amorphous InGaZnO4 of low density (5.24 g/cm³), nearest metal to an H on metal at interstitial H (charge -1)
functional: DFT (r2SCAN)
remark: such values missed their lab check; a learned potential made the glass; most sites probably have a lower form
mean absolute ⁷¹Ga NQCC (C_Q) across 10 sites where that atom is Ga: 25.6 MHz
⁷¹Ga nuclear quadrupole coupling constant C_Q (smallest absolute value, 10 sites with Ga in that position): 7.3 MHz
maximum magnitude of C_Q(⁷¹Ga) over 10 such Ga sites: 46.4 MHz
std. dev. (1σ) of abs(C_Q) for ⁷¹Ga over 10 sites where the atom is Ga: 12.2 MHz
size of the quadrupole coupling C_Q of ⁷¹Ga (mean over the 5 sites where it's bonded to 3 O and 1 H): 27.2 MHz
size of the quadrupole coupling C_Q of ⁷¹Ga (mean over the 5 sites where it's bonded to 4 O and 1 H): 24.1 MHz